When a free-standing (001) slab of polar orthorhombic (Pca21) ZrO2 with 6 cation layers (c is the polar axis, F⁻ adsorption on the positive side and F-for-O substitution on the negative side, each at 2 per 27 Å², sides assigned from the as-cleaved polarization) is calculated with HSE06 on r²SCAN+rVV10 geometries (remark: not checked against measurements; the film left that phase as it relaxed, and what it became depends on the search), the area-normalized excess energy ΔE/2A (average of both faces, relative to the crystal and free HF and H2O at 0 K) is -0.306 J/m², the energy with respect to the bulk monoclinic (P21/c) phase and isolated HF and H2O molecules at 0 K is -22.3 meV per cation and the vacuum level on the side the polarization points toward minus that on the opposite side is 0.00 eV.
We ran r²SCAN-D4//PBE0-D3(BJ) on the gas-phase reaction HfCp2Cl2 + NH3 → HfCpCl2(NH2) + CpH (remark: not checked against measurements; the barrier from the reactants' complex may be much higher) and found that its apparent enthalpy barrier of the single step at 298 K, relative to infinitely separated reactants is 106.6 kJ/mol.
When F_O in amorphous In-Ga-Zn-O (In:Ga:Zn = 10:1:1) (mean over 3 sites with 3 In around the replaced O) is calculated with HSE06 (remark: a learned potential made the glass; not checked against measurements), the reaction energy ΔE for V_O (charge +2) + ½F2 → filled site (charge +1) with EF at the conduction band minimum (negative if favourable) is -4.30 eV.
We ran r²SCAN-D4//PBE0-D3(BJ) on the gas-phase reaction Ge(OSiMe3)4 → Ge(OSiMe3)3 + OSiMe3 (remark: not checked against measurements) and found that its reaction enthalpy for bond cleavage at 298 K is 440.6 kJ/mol.
We ran PBEsol on 4-atom Cu cluster on α-cristobalite SiO2(101) with 4.9 Cl per 100 Å² (most stable structure located, not reacted with the substrate) (remark: the same calculation in r2SCAN+rVV10 missed its lab check; rests on an intact structure that is metastable against reacting with the surface; the flat form isn't level) and found that its energy per atom to break the cluster up completely into isolated adatoms on the surface is 1.89 eV, its energy per atom relative to the bulk metal is 2.02 eV, its mean adsorption energy per atom relative to free atoms (positive = exothermic) is 2.05 eV and its fragmentation energy into adsorbed clusters of 2 and 2 atoms is 1.37 eV.
We ran LAK on r²SCAN geometries on an O atom (bonded to 3 In and 1 Ga at 1.91 to 2.51 Å) in amorphous InGaZnO4 with a low mass density of 5.24 g cm⁻³ (sample 2, generated by quenching, no defect introduced) (remark: such values missed their lab check; a learned potential made the glass) and found that its ¹⁷O QCC (C_Q) is 3.22 MHz.
When Al(Me-amd)I2(ads) → AlI2(ads) + Me-amd(ads) on CoAl(110) (Al/Co-terminated) (Me-amd: N,N'-dimethylacetamidinate) is calculated with r²SCAN+rVV10//rev-vdW-DF2 (remark: the same calculation in rev-vdW-DF2 missed its lab check; the energy of spin polarization is rev-vdW-DF2's; close to its periodic image, so may depend on the cell's size; only an estimate, as no saddle converged; the slab's lower magnetic state isn't used; further bonds break past the saddle), the apparent activation energy relative to the gas-phase reactant is -1.01 eV.
We ran PBEsol on r²SCAN+rVV10 geometries on a monoclinic P21/c Hf0.5Zr0.5O2 (001) film sandwiched between short-circuited W(110) electrodes (8 cation planes thick, ordered alloy, clamped to the polar phase's lattice, twofold axis a along the polar phase's long axis, bcc W strained to fit the film, abrupt single-domain model) (remark: not checked against measurements) and found that its E − E_polar for the same capacitor stack is -10 meV per formula unit and its part of the energy relative to the polar capacitor that comes from the two interfaces and the field is 0.38 J/m².
We ran rev-vdW-DF2 on the band of the antisymmetric N-H stretch of hydrogen-bonded NH2 bonded to N (mixed with the N-H stretch of NH bonded to Mo and N; one mode per cell) at the reacting site after the step N-MoF5* + N2H4 → N-MoF4(NHNH2)* + HF (earlier: MoF6 binds at N-H and loses F as HF; one surface proton had also moved) on β-phase Si3N4 (0001) surface with areal densities of 6.0 NH2/nm² and 6.0 NH/nm² (supercell cross-section 1.5 nm²) (remark: the product may have lower forms) and found that its average length of the bonds undergoing the stretching vibration is 1.026 Å.
We ran r²SCAN-D4//ωB97X-D3(BJ) on the gas-phase dissociative electron attachment e⁻ + HfCpF2 → HfCpF⁻ + F (remark: not checked against measurements) and found that its minimum energy thermochemically required for the reaction at 0 K is 6.38 eV.
When COS on hydroxylated monoclinic HfO2(-111) with 2.3 terminal and 2.3 bridging OH per nm² (molecularly adsorbed at 0.76 per nm²) is calculated with ωB97M-V//r²SCAN+rVV10 (remark: not checked against measurements; at best metastable, as a reacted form is lower in r2SCAN+rVV10), the adsorbate binding energy Eb (more negative = stronger binding) is -0.83 eV.
When the C-O pair (interstitial C and interstitial O) in Cu [Fm-3m] (108-site supercell, 3.75 Å apart, sharing 1 host neighbour, C beside 6 Cu, O beside 6 Cu) is calculated with RPBE on rescaled r²SCAN geometries (remark: not checked against measurements), the binding energy (positive for attraction) is 0.114 eV.
We ran r2SCAN on the (100) surface of TaN [Fm-3m] (15.4 Å slab, relaxed in the 1×1 cell, cut between atomic planes 2.20 Å apart, with Ta and N outermost on both sides, for the Ta atom 2.31 Å below the outermost atom) (remark: in r2SCAN the structure is unstable, or nearly so, even before it's strained; may depend on the slab's thickness; r2SCAN probably overstates the clean faces' magnetism) and found that its vertical shift from the bulk lattice site (positive towards the vacuum) is 0.09 Å, its in-plane displacement from the bulk position is 0.03 Å, its Bader effective charge Q is 1.71 e and its minimum Ta-N distance is 2.208 Å.
When a surface Mo atom (bonded to 10 Mo, and to 3 C of the adsorbate; level with the adsorbate-free surface's top heavy atom) beside intact adsorbed aniline on clean Mo(110) surface (areal coverage of 0.89 per square nanometer) is calculated with RPBE ΔSCF on r²SCAN+rVV10 geometries (remark: its lab check passed, but had no case like this), the BE(Mo 3d5/2) relative to the Fermi edge with single-line experimental calibration is 227.73 eV and the Mo 3d5/2 chemical shift referenced to the substrate's own Mo 3d5/2 line is -0.16 eV.
We ran HSE06 on Lu2Ni2In [P4/mbm] (r2SCAN structure) and found that its resistivity–mean free path product for transport along a, constant-λ approximation is 25.3 ×10⁻¹⁶ Ω m², its resistivity–mean free path product for transport along c, constant-λ approximation is 13.9 ×10⁻¹⁶ Ω m² and its ρ×λ figure of merit (constant mean free path, from the isotropic average of the conductivity tensor) is 19.9 ×10⁻¹⁶ Ω m².
When the dissociative attachment process e + BiBr2 → Br + BiBr⁻ in the gas phase is calculated with r²SCAN-D4//ωB97X-D3(BJ) (remark: not checked against measurements), the minimum energy thermochemically required for the reaction at 0 K is 0.71 eV.
We ran HSE06 on r²SCAN+rVV10 geometries on polar orthorhombic (Pca21) HfO2 with Yb on 6.25% of the cation sites and compensating vacancies on 1.56% of the O sites (stress-free, one quasi-random Hf30Yb2O63 cell, uniform polarization reversal with the polar and spacer layers swapping roles) (remark: not checked against measurements; may be too low, as this method's own top may lie elsewhere; another path to the same state is lower) and found that its polarisation switching barrier is 55.2 meV per formula unit.
We ran LDA on polar orthorhombic (Pca21) HfO2 with Sr on 3.12% of the cation sites and compensating vacancies on 1.56% of the O sites ((111) thin film under -3% epitaxial strain, equal biaxial, one Hf31SrO63 SQS supercell, single-domain, Cartesian 1 along the longest lattice vector of the polar cell, 3 along +P with fluorite as the zero of polarization) (remark: not checked against measurements) and found that its C11 is 457 GPa, its C22 is 401 GPa, its C33 is 364 GPa, its C23 is 134 GPa, its C13 is 154 GPa and its C12 is 198 GPa.
When an O atom (neighbours Zn at 1.98 Å (which has 4 O), Zn at 2.00 Å (4 O), Zn at 2.06 Å (4 O), In at 2.17 Å (5 O); 2.73 Å from the defect) at an O vacancy (charge 0; the missing O was bonded to 3 In; nearest metals In at 1.8 Å, In at 1.9 Å, In at 2.7 Å, Zn at 3.0 Å and Zn at 3.3 Å) in a-InZnO (In:Zn = 1:1) (1 eV broadening, energies calibrated against the measured ZnO peak) is calculated with r²SCAN with half a core hole (remark: not checked against measurements; a learned potential made the glass), the O K-edge σ_abs at peak 1 of 4 is 1.16 Mb, the O K-edge XAS intensity at the top of peak 2 of 4 (as a cross section) is 0.85 Mb, the O K-edge absorption cross section at the 3rd of 4 peaks is 0.51 Mb and the σ_abs at the 4th of 4 O K-edge maxima is 0.48 Mb.
We ran rev-vdW-DF2 on an anti-aligned ZrSe2 bilayer in the AbC AcB registry (biaxial strain of -4%, stacking sequence read from the bottom up, capital letters denote anions) (remark: not checked against measurements; rough, as the gap is nearly or fully closed) and found that its electrostatic potential offset between vacuum plateaus (top minus bottom) is 22.4 mV, its wavenumber of the rigid-layer shear mode is 13.2 cm-1, its ω_LBM (rigid layers) is 33.2 cm-1 and its atom-averaged electrostatic potential of the upper layer minus that of the lower layer is 2.0 mV.
We ran r²SCAN-D4//ωB97X-D3(BJ) on dissociative electron ionisation of an isolated GeFBr molecule into GeBr⁺, atomic fluorine and 2 outgoing electrons (remark: not checked against measurements) and found that its minimum energy thermochemically required for the reaction at 0 K is 12.78 eV.
When O at an interstitial site (O_i) in cubic purple gold [Fm-3m] (most stable position, O coordination: 2 Al) is calculated with r2SCAN, the partial charge on oxygen from Bader analysis is -1.54 e and the O Bader volume is 13.6 Å^3.
We ran ωB97M-V//ωB97X-D3(BJ) on the gas-phase dissociation ZrCl4(thf)⁺ → ZrCl3(thf)⁺ + Cl (thf: tetrahydrofuran) (remark: not checked against measurements) and found that its ΔE_diss(0 K) is 0.87 eV.
When the reaction Zn-O + H2O → Zn-OH + H-O of one molecule with one Zn-O bond in glassy Zn2SiO4 (at one 2.09 Å bond picked for a low product, with the attacked Zn bonded to 4 O, and the leaving O to 1 Si and 2 Zn at angles of 97° and 137° to the bond) is calculated with r²SCAN+rVV10 (remark: a learned potential made the glass; rough, as the saddle's unstable mode wasn't resolved; a higher saddle may lie on the way), the ZPE(TS) − ZPE(free gas) − ZPE(empty glass) is 0.05 eV.
We ran RPBE on Ti cluster with 4 atoms on Ti(0001) (most stable structure located, not reacted with the substrate) (remark: the same calculation in r2SCAN+rVV10 missed its lab check; the slab's magnetism may be an artefact) and found that its energy per atom to break the cluster up completely into isolated adatoms on the surface is 0.30 eV, its adatom detachment energy (one atom, final state an isolated adatom) is 0.21 eV, its energy per atom relative to the bulk metal is 0.41 eV, its mean adsorption energy per atom relative to free atoms (positive = exothermic) is 4.41 eV and its fragmentation energy into adsorbed clusters of 2 and 2 atoms is 0.68 eV.
When Cl migration by the vacancy mechanism in cubic Y2O3 [Ia-3] (path: the lowest for long-range travel, on O's site, paired with a vacancy of O, charge +3) is calculated with HSE06 (remark: not checked against measurements), the migration barrier is 1.79 eV.
When the gas-phase ion-pair formation e⁻ + Pt(acac)2 → Pt(acac)⁺ + acac⁻ + e⁻ (acac: acetylacetonato) is calculated with B2GP-PLYP-D3(BJ)//ωB97X-D3(BJ) (remark: not checked against measurements), the minimum energy thermochemically required for the reaction at 0 K is 9.21 eV.
When a Ti atom (bonded to 4 Cl, and to 2 Ir of the surface) of intact adsorbed TiCl4 on clean Ir(111) surface (areal coverage of 0.98 per square nanometer) is calculated with r²SCAN ΔSCF on r²SCAN+rVV10 geometries (remark: not checked against measurements; less sure for a transition metal in a compound), the ΔBE(Ti 2p3/2) vs. Ti bonded to 4 Cl in gas-phase TiCl4, after adding the work function Φ of the adsorbate-free surface is -4.11 eV, the initial-state Ti 2p3/2 binding energy shift (vs. Ti bound to 4 Cl in gaseous TiCl4, work function of the adsorbate-free surface added) is -0.76 eV and the final-state (FS) term of the Ti 2p3/2 CLS (ref. Ti bound to 4 Cl in TiCl4 gas, adsorbate-free surface WF added) is -3.35 eV.
When the reaction OH* + BuPO3H2 → O2P(OH)Bu* + H2O (BuPO3H2 = butylphosphonic acid) on a-Ta2O5 (4.7 OH/nm²) (surface cell area 1.27 nm², p = 10 Pa) is calculated with transition-state theory on ωB97M-V//r²SCAN+rVV10 (remark: r2SCAN+rVV10 missed its lab check on sticking probabilities; a higher saddle may lie on the way; a lower path may exist; one patch of a glass that a learned potential made; the slab has a lower form; with estimated vibrations), the log10 of the net turnover frequency in s⁻¹ at 150 °C, neglecting competing reactions is 2.0, the log10 of the net turnover frequency in s⁻¹ at 250 °C, neglecting competing reactions is 4.2, the log10 of the net turnover frequency in s⁻¹ at 350 °C, neglecting competing reactions is 4.3 and the log10 of the net turnover frequency in s⁻¹ at 450 °C, neglecting competing reactions is 4.2.
We ran DD-PBE0 on H interstitial in amorphous In-Ga-Zn-O (In:Ga:Zn = 1:3:2) (independent structural model 2 with 168 atoms) (remark: a learned potential made the glass; the activation energy is too high, to judge by measurements) and found that its long-range migration barrier from the lowest-energy site, charge state +1 is 1.39 eV.
When randomly placed Ti atoms on Al sites in Al3Ti [I4/mmm] (D022 structure, 3.1 per 100 lattice sites, or 4% of the Al sites) is calculated with PBEsol, the g(EF), electronic density of states per atom at the Fermi level is 0.50 states/(eV atom).
When Rh(PF3)3 adsorbed on Si-terminated MnP-type RhSi(011) (axes b < a < c) is calculated with RPBE//rev-vdW-DF2 (remark: the same calculation in rev-vdW-DF2 missed its lab check), the energy of formation from Rh(s), HF(g), PH3(g) and H2(g) is -5.39 eV.